Formula  Case  Functional  Remark  Result
β-Si3N4(0001) with 6.0 NH2 and 6.0 NH per nm²  band of the skeletal bend at CH bonded to two C and Hf (mixed with the bend of CH bonded to two C and Hf; 2 modes per cell) at the reacting site after the step N-H* + Hf(MeCp)2Me(OMe) → N-Hf(MeCp)2(OMe)* + CH4, 1.5 nm² cell  PBEsol  not checked against measurements; the product may have lower forms; rough, from few k-points  IR intensity per cell summed over both in-plane directions 97 km/mol
amorphous SiO2 with 4.1 OH per nm²  band of the Si-O stretch of OH bonded to Hf and Si (one mode per cell) at the reacting site before the step O-H* + O-HfBr3* → (O)2HfBr2* + HBr (earlier: HfBr4 binds at O-H and loses Br as HBr), 1.5 nm² cell  rev-vdW-DF2  not checked against measurements; one small patch, and a learned potential made the glass  integrated IR absorption intensity per cell, polarised along the surface normal 17 km/mol
silicon (001) (clean, 2x1 reconstruction)  band of the bend of GeH bonded to Ge and two Si (2 modes per cell) at the reacting site after the step Ge2H6(g) → Ge2H5* + H* (at the two atoms of one dimer (bare Ge and bare Ge)), supercell cross-section 2.4 nm²  rev-vdW-DF2  not checked against measurements; the product may have lower forms  integrated IR absorption intensity per cell, polarised along the surface normal 0.4 km/mol
amorphous InGaZnO4 with 6.9 OH per nm²  band of the Si-O stretch of OH bonded to Ga and Si (one mode per cell) at the reacting site after the step O-SiH2(NHtBu)* + H2O → O-SiH2(OH)* + tBuNH2 (earlier: SiH2(NHtBu)2 binds at O-H and loses NHtBu as tBuNH2), 1.2 nm² cell  PBEsol  not checked against measurements; one small patch, and a learned potential made the glass; the product may have lower forms  integrated IR absorption intensity per cell, polarised along the surface normal 55 km/mol
adsorbate-free α-Al2O3(0001)  band of the antisymmetric deformation of CH3 bonded to Si (the lower in wavenumber of 2 such; 5 modes per cell) at the reacting site after the step SiMe3Cl → SiMe3* + Cl*, supercell cross-section 1.4 nm²  r2SCAN+rVV10  not checked against measurements; other bonds also changed, which the equation doesn't show; the product may have lower forms  integrated IR absorption intensity per cell, polarised along the surface normal 9.2 km/mol
clean Mo(110) surface  band of the skeletal bend at N bonded to two C and two Mo (the higher in wavenumber of 2 such; one mode per cell) at the reacting site after the step NMe2* → MeN=CH2* + H* (earlier: NMe2 is adsorbed alone), supercell cross-section 1.1 nm²  PBEsol  not checked against measurements; the product may have lower forms  integrated IR absorption intensity per cell, polarised along the surface normal 0.0 km/mol